DFT results

Q: What does HSE give for a H–C defect pair (H$_{i}$–C$_{i}$) in 4H-SiC in P6$_{3}$mc, #186 (4H polytype, charge 0, spin 1/2, about Cs symmetry, nucleus: Si with 4 C at 1.78 to 1.90 Å, 1.78 Å from the atom with the most spin)?
A: The local spin population from Voronoi analysis is 0.031 electrons, the integrated s spin density inside the atomic PAW sphere is -0.003 electrons, the l = 1 component of the spin population in the atom's PAW sphere is -0.004 electrons and the d contribution to the site's PAW-sphere spin magnetisation is 0.015 electrons.

Task: estimate the DD-PBE0 on HSE06 geometries result for a C–B defect pair (C$_{i}$–B$_{Si}$) in Si (charge 0, spin 1/2, about C2v symmetry, nucleus: Si with 1 C at 1.87 Å and 3 Si at 2.34 to 2.44 Å, 1.87 Å from the atom with the most spin, mean of 2 alike).
Answer: local spin population from Voronoi analysis 0.013 electrons

Q: What does PBEsol on HSE06 geometries give for C on N's site next to a vacancy of N in β-Si3N4 in P63/m (charge +1, spin 1/2, on the N site with 3 Si at a mean 1.74 Å and the N site with 3 Si at a mean 1.74 Å, about C1 symmetry, nucleus: Si with 2 N at 1.74 Å and 1 C at 1.85 Å, 1.85 Å from the atom with the most spin) (remark: this charge is never the stable one)?
A: The local spin population from Voronoi analysis is 0.006 electrons.

Q: What does r2SCAN on HSE06 geometries give for a N-on-O substitution (NO) in ferroelectric orthorhombic HfO$_{2}$ (charge 0, spin 1/2, on the O site with 3 Hf at a mean 2.10 Å, about C1 symmetry, nucleus: Hf with 6 O at 2.04 to 2.27 Å and 1 N at 2.18 Å, 2.18 Å from the atom with the most spin) (remark: the electron may be partly the host's own)?
A: The local spin population from Voronoi analysis is -0.007 electrons.